First-principles data

Q: What does DFT (PBEsol) give for orthorhombic Ni₉PtFeMn [Amm2, #38]?
A: The enthalpy of formation is -0.07 eV atom⁻¹.

Q: What does DFT (PBE) give for orthorhombic ZrSi₃C₂Ge₂ [Amm2, #38] (remark: doubtful: it includes the strain energy of another functional's geometry)?
A: The enthalpy of formation is 0.18 eV atom⁻¹.

Task: estimate the r2SCAN meta-GGA result for rhombohedral Ag₃AsO₃ [R3c, #161] (remark: doubtful: it includes the strain energy of another functional's geometry).
Answer: enthalpy of formation -0.66 eV atom⁻¹

Q: What does r2SCAN meta-GGA give for rhombohedral Al₁₀MoNb [R3̄, #148] (remark: doubtful: it includes the strain energy of another functional's geometry)?
A: The enthalpy of formation is -0.28 eV atom⁻¹.

Task: estimate the MACE-MPA-0 (machine-learned potential) result for orthorhombic Ni₅Pd₂ [Immm, #71].
Answer: enthalpy of formation 0.04 eV atom⁻¹

Task: estimate the PBE+U result for cubic Au₄EuSb₁₂ [Im3̄, #204].
Answer: enthalpy of formation -0.11 eV atom⁻¹

Task: estimate the RPBE result for orthorhombic PdYC₂ [Amm2, #38] (remark: doubtful: it includes the strain energy of another functional's geometry).
Answer: enthalpy of formation -0.24 eV atom⁻¹

Q: What does PBE+D3(BJ) give for triclinic AlGaIn₂P₂As₂ [P1, #1] (remark: doubtful: it includes the strain energy of another functional's geometry)?
A: The enthalpy of formation is -0.28 eV atom⁻¹.

Q: What does MACE-MPA-0 (machine-learned potential) give for orthorhombic CuPtCoTi [Pmmm, #47]?
A: The enthalpy of formation is -0.47 eV atom⁻¹.

Task: estimate the r2SCAN meta-GGA result for orthorhombic MoCr₃O₁₂ [Pmm2, #25].
Answer: enthalpy of formation -1.60 eV atom⁻¹

Q: What does DFT (PBEsol) give for AlBNAs [R3m]?
A: The enthalpy of formation is -0.26 eV atom⁻¹.

Q: What does DFT-LDA give for α-PbO [P4/nmm, #129] (remark: doubtful: it includes the strain energy of another functional's geometry)?
A: The enthalpy of formation is -1.29 eV atom⁻¹.
As measured, PbO (P4/nmm) has a formation enthalpy of -1.13 eV/atom (litharge, 298 K).

Q: What does r2SCAN meta-GGA give for monoclinic SnSrAg₂S₄ [C2/m, #12]?
A: The enthalpy of formation is -0.77 eV atom⁻¹.

Task: estimate the PET-MAD-S 1.6 (machine-learned potential) result for orthorhombic ordered PdSn₀.₅Si₀.₅ [Pmn2₁, #31].
Answer: enthalpy of formation -0.49 eV atom⁻¹

Q: What does revPBE give for Y2GeSiO7 [Cm] (remark: doubtful: it includes the strain energy of another functional's geometry)?
A: The enthalpy of formation is -2.79 eV atom⁻¹.

Q: What does SCAN give for YLuTa2O8 [P2]?
A: The enthalpy of formation is -3.58 eV atom⁻¹.

Q: What does r2SCAN meta-GGA give for orthorhombic TaPb₂YO₆ [Pmm2, #25]?
A: The enthalpy of formation is -2.56 eV atom⁻¹.

Task: estimate the PBE+U result for trigonal TiMn₅La₃O₁₄ [P321, #150].
Answer: enthalpy of formation -2.71 eV atom⁻¹

Task: estimate the PET-OMat-S (machine-learned potential) result for trigonal AlIn₂As₃ [P3m1, #156].
Answer: enthalpy of formation -0.29 eV atom⁻¹

Q: What does DFT (PBEsol) give for AlGaPN [Pm]?
A: The enthalpy of formation is -0.58 eV atom⁻¹.

Q: What does WC give for NbFeSb [F-43m]?
A: The enthalpy of formation is -0.32 eV atom⁻¹.

Task: estimate the rev-vdW-DF2 result for orthorhombic Al₂B₄N₅Sb [Amm2, #38].
Answer: enthalpy of formation -0.44 eV atom⁻¹

Q: What does DFT-LDA give for layered perovskite Ta₂SrLi₂O₇ [I4/mmm, #139] (remark: doubtful: it includes the strain energy of another functional's geometry)?
A: The enthalpy of formation is -3.15 eV atom⁻¹.

Task: estimate the SCAN result for Cr3GaO [Pm-3m].
Answer: enthalpy of formation -0.24 eV atom⁻¹

Q: What does rev-vdW-DF2 give for InB4As5 [R3m]?
A: The enthalpy of formation is 0.09 eV atom⁻¹.

Q: What does WC give for monoclinic Pt₄SSeTe₆ [Pm, #6] (remark: doubtful: it includes the strain energy of another functional's geometry)?
A: The enthalpy of formation is -0.17 eV atom⁻¹.

Q: What does DFT (PBE) give for cubic Cd₂RbKF₆ [Fm3̄m, #225] (remark: doubtful)?
A: The enthalpy of formation is -2.43 eV atom⁻¹.

Q: What does MS2 give for Hg3Zn3SeTe5 [P3m1] (remark: doubtful: it includes the strain energy of another functional's geometry)?
A: The enthalpy of formation is -0.26 eV atom⁻¹.

Task: estimate the PBE+U result for cubic Cu₃MnNa₄F₁₂ [Im3̄m, #229].
Answer: enthalpy of formation -2.43 eV atom⁻¹

Task: estimate the PET-MAD-S 1.6 (machine-learned potential) result for rhombohedral Zr₆CN₃ [R3, #146].
Answer: enthalpy of formation -1.47 eV atom⁻¹

Task: estimate the SCAN result for trigonal CrHfN₂ [P3̄m1, #164] (remark: doubtful: it includes the strain energy of another functional's geometry).
Answer: enthalpy of formation -1.24 eV atom⁻¹

Q: What does PBE+D3(BJ) give for ZnCdSeTe [Pmm2]?
A: The enthalpy of formation is -0.46 eV atom⁻¹.